* C_O close to the interface of the a-SiO2/a-InGaZnO4 heterostructure, model no. 2, d_int = 4.0 Å (in a-InGaZnO4, from interface #1): HISS (remark: one site in one model; a metastable level in HSE06; the glass itself may hold the carrier; includes a wider rearrangement of the stack; the same calculation in HSE06 missed its lab check) defect level (+2/+1) above E_V of a-InGaZnO4 2.94 eV, defect level (+1/0) above E_V of a-InGaZnO4 2.96 eV, defect level (0/-1) above E_V of a-InGaZnO4 3.02 eV